DFT results

PBE run on InGaO3 in #8, [010] axis strained by -3.6%, remaining dimensions unchanged (remark: doubtful: the result may have an error that comes from the set-up or the analysis) finished: d_max from O to its first coordination shell = 2.179 Å
MACE-MPA-0 (machine-learned potential) run on GaAlCO in #156 (remark: doubtful: it relaxed to a cell whose proportions differ from the given one's by over 8%) finished: G_VRH = 47.56 GPa, E_VRH = 125.0 GPa, elastic stiffness c11 = 254.0 GPa, elastic stiffness c12 = 131.1 GPa, elastic stiffness c13 = 73.33 GPa, elastic stiffness c33 = 98.94 GPa
PBE run on Sr3CaPtO6 in R-3c finished: enthalpy of formation = -2.33 eV/atom
GFN1-xTB (tight binding) run on GaB7N8 in #44, at a pressure of 0.5 GPa finished: mean atomic volume = 10.1 Å3/atom
PBEsol run on InGa2P2As in #156 (remark: without LO-TO splitting) finished: highest optical phonon frequency at Γ = 352 cm^-1
LDA run on GaAs, ε_[110] = -0.8%, uniaxial finished: lowest q = 0 optical phonon frequency ν_opt (minus sign if imaginary) = 272.4 cm^-1
PBE run on CoCrS2Br2, two-dimensional (2D) nanosheet finished: a = 3.471 Å, lattice parameter b = 4.597 Å, mean NN distance = 2.360 Å, thickness t measured between outermost atomic centres = 5.565 Å, shortest center-to-vertex distance in the S coordination polyhedron = 2.260 Å, d_max from S to its first coordination shell = 2.375 Å
PBEsol run on Ti2Si3C5 in #160, +2.4% biaxial strain parallel to (0001) finished: computed smallest direct gap = 1.171 eV
WC run on ScInN2 in #166 finished: computed VBM–CBM gap = 1.81 eV
PBEsol+D3(BJ) run on Cs2Zn2Cl3Br3 in #187 finished: computed smallest direct gap = 3.684 eV
PBE run on pyrochlore Cd2Sb2O7, -3% biaxial strain parallel to (001) (remark: doubtful) finished: strain energy Es = 22.04 meV per atom
PBEsol run on TlAlSSe in #160 (remark: without LO-TO splitting) finished: highest optical phonon frequency at Γ = 362 cm^-1